## Ba3Gd4O9 in R3
DFT (r2SCAN) results
electrons per atom (filled shells, Ba 5p): 5.9
band centre from the valence band top (filled shells, Ba 5p): -11.09 eV
electrons per atom (filled shells, Gd 5d): 1.3
band centre from the valence band top (filled shells, Gd 5d): -1.95 eV
electrons per atom (filled shells, Gd 4f): 7.1
band centre from the valence band top (filled shells, Gd 4f): -1.92 eV

## Li₄MnO₆Si in C2
r²SCAN+U results
electrons per atom (filled shells, Mn 3d): 4.8
band centre from the valence band top (filled shells, Mn 3d): -3.49 eV
electrons per atom (filled shells, Si 3p): 0.8
band centre from the valence band top (filled shells, Si 3p): -4.63 eV
electrons per atom (filled shells, O 2p): 5.2
band centre from the valence band top (filled shells, O 2p): -2.48 eV

## CaGa in I4/mmm
DFT (r2SCAN) results
electrons per atom (filled shells, Ga 4s): 1.4
band centre from the Fermi level (filled shells, Ga 4s): -5.88 eV
electrons per atom (filled shells, Ga 4p): 2.8
band centre from the Fermi level (filled shells, Ga 4p): -1.72 eV

## Mn₂Pd₃Pt₂ in C2/m
DFT (r2SCAN) results
electrons per atom (filled shells, Mn 3d): 5.4
band centre from the Fermi level (filled shells, Mn 3d): -3.04 eV
electrons per atom (filled shells, Pd 4d): 9.4
band centre from the Fermi level (filled shells, Pd 4d): -2.70 eV
electrons per atom (filled shells, Pt 5d): 9.1
band centre from the Fermi level (filled shells, Pt 5d): -3.08 eV

## DyNiZn in P-62m
DFT (r2SCAN) results
electrons per atom (filled shells, Dy 5d): 2.5
band centre from the Fermi level (filled shells, Dy 5d): -2.28 eV
electrons per atom (filled shells, Ni 3d): 9.0
band centre from the Fermi level (filled shells, Ni 3d): -1.84 eV
electrons per atom (filled shells, Zn 3d): 9.9
band centre from the Fermi level (filled shells, Zn 3d): -7.25 eV

## BiIrSb in P2₁/c
DFT (r2SCAN) results
electrons per atom (filled shells, Sb 5s): 1.7
band centre from the valence band top (filled shells, Sb 5s): -9.76 eV
electrons per atom (filled shells, Sb 5p): 3.2
band centre from the valence band top (filled shells, Sb 5p): -3.63 eV

## CoRhScSn in F-43m
DFT (r2SCAN) results
electrons per atom (filled shells, Sc 3d): 1.9
band centre from the Fermi level (filled shells, Sc 3d): -2.39 eV
electrons per atom (filled shells, Co 3d): 7.9
band centre from the Fermi level (filled shells, Co 3d): -2.10 eV
electrons per atom (filled shells, Rh 4d): 8.5
band centre from the Fermi level (filled shells, Rh 4d): -2.74 eV

## In₃O₈Rb₃Sn in R-3m
DFT (r2SCAN) results
electrons per atom (filled shells, Rb 4p): 5.9
band centre from the valence band top (filled shells, Rb 4p): -9.64 eV
electrons per atom (filled shells, In 5s): 0.6
band centre from the valence band top (filled shells, In 5s): -4.03 eV
electrons per atom (filled shells, In 5p): 0.7
band centre from the valence band top (filled shells, In 5p): -2.35 eV

## AuCuGa₂Se₄ in I-42m
DFT (r2SCAN) results
electrons per atom (filled shells, Ga 4p): 1.7
electrons per atom (filled shells, Se 4p): 4.6
band centre from the Fermi level (filled shells, Se 4p): -3.99 eV

## As₂P₂Zr₇ in Imm2
DFT (r2SCAN) results
electrons per atom (filled shells, P 3p): 3.7
band centre from the Fermi level (filled shells, P 3p): -4.04 eV

## TlBiGeS3 in P21/m
r²SCAN+rVV10 results
electrons per atom (filled shells, Tl 6s): 1.9
band centre from the valence band top (filled shells, Tl 6s): -5.03 eV
electrons per atom (filled shells, Tl 6p): 0.9
electrons per atom (filled shells, Bi 6s): 2.0
band centre from the valence band top (filled shells, Bi 6s): -10.33 eV
electrons per atom (filled shells, Bi 6p): 2.1

## CrHfO₆V in P4₂nm
r²SCAN+U results
electrons per atom (filled shells, Cr 3d): 4.0
band centre from the valence band top (filled shells, Cr 3d): -2.43 eV
electrons per atom (filled shells, Hf 5d): 1.6
band centre from the valence band top (filled shells, Hf 5d): -4.27 eV
electrons per atom (filled shells, V 3d): 2.8
band centre from the valence band top (filled shells, V 3d): -4.51 eV